Simulation summary

Calculations on a Mg2Pb2SnS5(11-20) slab (R3m, no. 160) (d_slab = 3.9 Å) with r2SCAN+rVV10+SOC (remark: doubtful: it includes the strain energy of another functional's geometry) yield a surface energy of 0.30 J/m2. With PET-OMAD-S (machine-learned potential), we obtain for the (100) surface of Sc2MoGa5 (I4mm) (15.3 Å film) a surface energy of 1.40 J/m2. With SevenNet-0 (machine-learned potential), we obtain for a TiNi8(101) slab (I4/mmm, no. 139) (d_slab = 12.7 Å) a surface energy of 2.12 J/m2. With PET-OMat-S (machine-learned potential), we obtain for the (11-20) surface of AlSiCN (P3m1) (6.2 Å film) a surface energy of 2.37 J/m2. Calculations on a Na2PdSe2(100) slab (Cmc2_1, no. 36) (d_slab = 3.7 Å) with MACE-MPA-0 (machine-learned potential) yield a surface energy of 0.58 J/m2. With DFT (PBEsol), we obtain for a HfTi2O(100) slab (Cmmm, no. 65) (d_slab = 9.2 Å) a surface energy of 2.05 J/m2. With DFT (PBEsol), we obtain for a Na2Li2HfO4(001) slab (C2/m, no. 12) (d_slab = 18.4 Å) a surface energy of 0.46 J/m2. Calculations on a NiSb2(001) slab (Pa-3, no. 205) (d_slab = 12.4 Å) with hybrid DFT (HSE06) (remark: doubtful: it includes the strain energy of another functional's geometry) yield a surface energy of 0.60 J/m2. Calculations on a HfNbMnCo(110) slab (F-43m, no. 216) (d_slab = 8.7 Å) with SevenNet-0 (machine-learned potential) yield a surface energy of 1.85 J/m2. With WC, we obtain for a Ca8Ga2Si(110) slab (C2/m, no. 12) (d_slab = 9.9 Å) (remark: doubtful: it includes the strain energy of another functional's geometry) a surface energy of 0.75 J/m2. Calculations on a Na2SrO2(11-20) slab (P-3m1, no. 164) (d_slab = 11.2 Å) with rev-vdW-DF2 (remark: doubtful: it includes the strain energy of another functional's geometry) yield a surface energy of 0.95 J/m2. Calculations on the (010) surface of Sc6SiTe5 (C2/m) (18.3 Å film) with optPBE-vdW (remark: doubtful: it includes the strain energy of another functional's geometry) yield a surface energy of 0.69 J/m2. With DFT (r2SCAN), we obtain for a Ba3Ga2(110) slab (C2/c, no. 15) (d_slab = 6.1 Å) a surface energy of 0.34 J/m2. Calculations on an AgCu6(11-20) slab (R-3, no. 148) (d_slab = 6.8 Å) with DFT (PBEsol) yield a surface energy of 1.73 J/m2. With optPBE-vdW, we obtain for a RuCo2Ni2(100) slab (C2/m, no. 12) (d_slab = 7.2 Å) (remark: doubtful: it includes the strain energy of another functional's geometry) a surface energy of 2.40 J/m2. Calculations on a KPtF6(11-20) slab (R-3m, no. 166) (d_slab = 7.6 Å) with DFT (r2SCAN) yield a surface energy of 0.13 J/m2.